DFT results

beta-gallium oxide, Ga_i, spin magnetic moments of 0 and 1 μB in charge states +3 and +2, respectively by r2SCAN (remark: one charge is never the lowest (negative U); from an extrapolated curve; such barriers missed their lab check, and real ones can be far lower) → ΔEb for electron capture, q = +3 (classical, from potential energy curves along the configuration coordinate) 0.14 eV, Marcus barrier height for electron trapping at the defect with charge +3 0.17 eV
monoclinic hafnium oxide [P2_1/c, monoclinic], Os_Hf, spin magnetic moments of 2 and 3 μB in charge states +2 and +1, respectively by r2SCAN (remark: a lower electronic state was found; the carrier changes its orbital on the way; the host also self-traps holes; from an extrapolated curve; such barriers missed their lab check, and real ones can be far lower) → classical hole-capture energy barrier from the crossing of the configuration-coordinate curves, initial charge +1 0.04 eV
zinc-blende GeSi [F-43m, cubic], Nb_Si, alloy with ordered site occupancy, spin-only moment 1 μ_B at charge state 0, 2 μ_B at charge state -1 by HISS (remark: from an extrapolated curve; such barriers missed their lab check, and real ones can be far lower) → classical hole-capture energy barrier from the crossing of the configuration-coordinate curves, initial charge -1 2.46 eV
monoclinic HZO [Pc, monoclinic], W_Hf, spin magnetic moments of 1 and 0 μB in charge states -3 and -4, respectively by HSE06 (remark: such barriers missed their lab check, and real ones can be far lower) → ΔEb for electron capture, q = -3 (classical, from potential energy curves along the configuration coordinate) 0.18 eV, Marcus barrier height for electron trapping at the defect with charge -3 0.14 eV
monoclinic IGZO [P2/m, monoclinic], V_In–Li_Zn pair, ordered-cation cell, In site, coordination number 6 (O), d_avg = 2.19 Å, M = 1 μB (q = -1), M = 2 μB (q = -2), metastable at q = -1 by HISS (remark: may be a broken-symmetry spin state; one charge is never the lowest (negative U); the carrier changes its orbital on the way; from an extrapolated curve; such barriers missed their lab check, and real ones can be far lower) → classical hole-capture energy barrier from the crossing of the configuration-coordinate curves, initial charge -2 0.01 eV
w-aluminum nitride, Zn_Al, spin magnetic moments of 2 and 1 μB in charge states +1 and 0, respectively by HSE06 (remark: such barriers missed their lab check, and real ones can be far lower) → classical hole-capture energy barrier from the crossing of the configuration-coordinate curves, initial charge 0 0.08 eV, Marcus barrier for valence-band hole capture by the 0 charge state 0.08 eV
4H-silicon carbide, V_C–B_Si pair, on the hexagonal site of C and the quasi-cubic site of Si, magnetic moment 0 μB at charge +1 and 1 μB at charge 0, metastable configuration at charge +1 by HSE06 (remark: from an extrapolated curve; such barriers missed their lab check, and real ones can be far lower) → ΔEb for electron capture, q = +1 (classical, from potential energy curves along the configuration coordinate) 0.37 eV
zinc-blende indium phosphide [F-43m, cubic], O_P, spin magnetic moments of 0 and 1 μB in charge states +1 and 0, respectively by DD-r2SCAN (remark: such barriers missed their lab check, and real ones can be far lower) → ΔEb for electron capture, q = +1 (classical, from potential energy curves along the configuration coordinate) 0.08 eV, Marcus barrier height for electron trapping at the defect with charge +1 0.08 eV, Marcus barrier for valence-band hole capture by the 0 charge state 2.26 eV
beta-silicon nitride, H_i, total magnetization (μB): 0 for q = +1, 1 for q = 0, metastable minimum for q = +1 by HSE06 (remark: a lower electronic state was found; one charge is never the lowest (negative U); the carrier changes its orbital on the way; one vibration describes it poorly; such barriers missed their lab check, and real ones can be far lower) → classical hole-capture energy barrier from the crossing of the configuration-coordinate curves, initial charge 0 0.15 eV
hexagonal gallium nitride, Mo_Ga, spin magnetic moments of 0 and 1 μB in charge states +3 and +2, respectively by HSE06 (remark: from an extrapolated curve; such barriers missed their lab check, and real ones can be far lower) → ΔEb for electron capture, q = +3 (classical, from potential energy curves along the configuration coordinate) 1.27 eV
diamond cubic silicon [Fd-3m, cubic], Ni_Si, spin magnetic moments of 1 and 0 μB in charge states +1 and 0, respectively by DD-r2SCAN (remark: the spin is unsure; a lower electronic state was found; from an extrapolated curve; such barriers missed their lab check, and real ones can be far lower) → ΔEb for electron capture, q = +1 (classical, from potential energy curves along the configuration coordinate) 1.99 eV, classical hole-capture energy barrier from the crossing of the configuration-coordinate curves, initial charge 0 0.01 eV
cubic indium oxide, Cr_In, 6-fold O-coordinated In site, mean distance 2.19 Å, total magnetic moment 1 μB for q = +2 and 2 μB for q = +1 by r2SCAN (remark: from an extrapolated curve; such barriers missed their lab check, and real ones can be far lower) → ΔEb for electron capture, q = +2 (classical, from potential energy curves along the configuration coordinate) 0.02 eV, Marcus barrier height for electron trapping at the defect with charge +2 0.04 eV
monoclinic zirconia [P2_1/c, monoclinic], Os_Zr, spin magnetic moments of 1 and 2 μB in charge states +3 and +2, respectively by r2SCAN (remark: the host also self-traps holes; such barriers missed their lab check, and real ones can be far lower) → classical hole-capture energy barrier from the crossing of the configuration-coordinate curves, initial charge +2 0.08 eV, Marcus barrier for valence-band hole capture by the +2 charge state 0.09 eV
alpha-quartz SiO2 [P3221], vacancy of O, net spin 1 μB at charge +1 and 0 μB at charge 0, in a metastable form at charge +1 by HISS (remark: one charge is never the lowest (negative U); from an extrapolated curve; such barriers missed their lab check, and real ones can be far lower) → ΔEb for electron capture, q = +1 (classical, from potential energy curves along the configuration coordinate) 2.25 eV, classical hole-capture energy barrier from the crossing of the configuration-coordinate curves, initial charge 0 0.01 eV
A-type lanthanum oxide, Y_La, spin magnetic moments of 0 and 1 μB in charge states 0 and -1, respectively by HSE06 (remark: from an extrapolated curve; such barriers missed their lab check, and real ones can be far lower) → ΔEb for electron capture, q = 0 (classical, from potential energy curves along the configuration coordinate) 0.15 eV, Marcus barrier height for electron trapping at the defect with charge 0 0.17 eV
diamond-cubic germanium [Fd-3m, cubic], Hg_Ge, spin magnetic moments of 2 and 1 μB in charge states 0 and -1, respectively by HSE06 (remark: the spin is unsure; less sure for a partly filled level; depends on the cell's size; a real capture probably passes through an excited state; from an extrapolated curve; such barriers missed their lab check, and real ones can be far lower) → ΔEb for electron capture, q = 0 (classical, from potential energy curves along the configuration coordinate) 1.56 eV, classical hole-capture energy barrier from the crossing of the configuration-coordinate curves, initial charge -1 0.16 eV